* ruthenium metal (space group P6_3/mmc): r2SCAN + transition-state theory with r2SCAN vibrations (remark: this method missed its lab check on diffusion in compounds, but not in pure metals) E_a(Ru, ⊥ c, 300 °C) for net transport, non-tracer 5.28 eV, log10 of the mass-transport (not tracer) diffusion coefficient of Ru in cm²/s at 100 °C in the basal plane -70.8, log10 of the mass-transport (not tracer) diffusion coefficient of Ru in cm²/s at 300 °C in the basal plane -45.9, log10 of the mass-transport (not tracer) diffusion coefficient of Ru in cm²/s at 400 °C in the basal plane -39.0, basal-plane Arrhenius prefactor of the net-transport diffusivity of Ru, not tracer 3 cm²/s, activation volume of the non-tracer, net-transport diffusivity of Ru within the ab plane 0.90 atomic volumes
* Ru2 Si1 (space group Pnma), 0.2 at.% Ru-rich: r2SCAN + transition-state theory with r2SCAN vibrations (remark: this method missed its lab check on diffusion in compounds; a lower path may exist) -d ln D/d(1/k_BT) at 300 °C, D being the net-transport (not tracer) diffusivity of Ru along a 3.59 eV, log₁₀(D_a / cm² s⁻¹) for net Ru transport at 100 °C (non-tracer) -48.4, log₁₀(D_a / cm² s⁻¹) for net Ru transport at 300 °C (non-tracer) -31.5, log₁₀(D_a / cm² s⁻¹) for net Ru transport at 400 °C (non-tracer) -26.8, pre-exponential factor of the net-transport (not tracer) diffusion coefficient of Ru along a 1 cm²/s, activation volume ΔV* of the net-transport diffusion coefficient of Ru along a (not the tracer coefficient) 1.01 atomic volumes
* ruthenium monoaluminide (space group Pm-3m), 0.2 at.% Ru-rich: r2SCAN + transition-state theory with r2SCAN vibrations (remark: this method missed its lab check on diffusion in compounds; uses lower magnetic states in which it wasn't relaxed; a lower path may exist) activation energy for net-transport (not tracer) diffusion of Ru at 300 °C 4.08 eV, log10 of the mass-transport (non-tracer) diffusion coefficient of Ru in cm²/s at 100 °C -54.9, log10 of the mass-transport (non-tracer) diffusion coefficient of Ru in cm²/s at 300 °C -35.7, log10 of the mass-transport (non-tracer) diffusion coefficient of Ru in cm²/s at 400 °C -30.4, frequency factor D_0 for net Ru transport (not the tracer value) 1 cm²/s, V_a of D_Ru (net-transport diffusivity, not tracer) 1.21 atomic volumes
* ruthenium monosilicide (space group Pm-3m), at stoichiometry: RPBE + transition-state theory with r2SCAN vibrations (remark: the same calculation in r2SCAN missed its lab check on diffusion in compounds; a lower path may exist) activation energy for net-transport (not tracer) diffusion of Ru at 300 °C 3.72 eV, log10 of the mass-transport (non-tracer) diffusion coefficient of Ru in cm²/s at 100 °C -49.2, log10 of the mass-transport (non-tracer) diffusion coefficient of Ru in cm²/s at 300 °C -31.7, log10 of the mass-transport (non-tracer) diffusion coefficient of Ru in cm²/s at 400 °C -26.9